At the HSE06+D3(BJ) level, Hg3GeO4 (space group P1) shows an elastic-constant Debye temperature TD of 177.5 K.